First-principles data

Crystal, Symmetry, Method, Remark, Result
rock-salt hafnium(III) nitride, Fm-3m, hybrid DFT (HSE06), doubtful, total-energy difference E − E_P63/mmc -3.48 meV atom⁻¹
rutile TiO2, P42/mnm, DFT (r2SCAN), -, total-energy difference E − E_P63/mmc -137.5 meV atom⁻¹
IrSn, Pm-3m, RPA@r2SCAN, -, total-energy difference E − E_P63/mmc 326.2 meV atom⁻¹
LaCu2Ga, R-3m, hybrid DFT (HSE06), doubtful: it includes the strain energy of another functional's geometry, total-energy difference E − E_P63/mmc -4.66 meV atom⁻¹
HfSb, P4/nmm, PET-OMat-S (machine-learned potential), -, total-energy difference E − E_P63/mmc -56.56 meV atom⁻¹
Zr2N2Te, Immm, DFT (LDA), doubtful: it includes the strain energy of another functional's geometry, total-energy difference E − E_P63/mmc 78.94 meV atom⁻¹
Pt2Sn3, R-3c, DFT (LDA), doubtful: it includes the strain energy of another functional's geometry, total-energy difference E − E_P63/mmc 70.18 meV atom⁻¹
tetragonal Mn3Ga, -, DFT (PBEsol), not the ground state, total-energy difference E − E_P63/mmc -12.75 meV atom⁻¹; νH 0.337; longitudinal sound velocity vl (polycrystalline) 5.911 km s⁻¹; transverse sound velocity vt of the polycrystalline aggregate 2.932 km s⁻¹; Debye temperature (elastic) 432.9 K
V3Al, P4/mmm, DFT (LDA), doubtful: it includes the strain energy of another functional's geometry, total-energy difference E − E_P63/mmc -64.96 meV atom⁻¹
LiS, Fm-3m, PET-OMat-S (machine-learned potential), -, total-energy difference E − E_P63/mmc 431.1 meV atom⁻¹
Cu2Ag, C2/m, TM, doubtful: it includes the strain energy of another functional's geometry, total-energy difference E − E_P63/mmc -126.2 meV atom⁻¹
Ni2In, P-3m1, hybrid DFT (HSE06), doubtful: it includes the strain energy of another functional's geometry, total-energy difference E − E_P63/mmc -25.04 meV atom⁻¹
PdTe (palladium monotelluride), F-43m, DFT (LDA), doubtful: it includes the strain energy of another functional's geometry, total-energy difference E − E_P63/mmc 299.8 meV atom⁻¹
SrCu, Pm-3m, LAK, doubtful: it includes the strain energy of another functional's geometry, total-energy difference E − E_P63/mmc 126.2 meV atom⁻¹
body-centered cubic palladium, -, DFT (PBEsol), doubtful, total-energy difference E − E_P63/mmc 42.10 meV atom⁻¹
CaCuBi, F-43m, PBEsol+D3, doubtful: it includes the strain energy of another functional's geometry, total-energy difference E − E_P63/mmc 3.91 meV atom⁻¹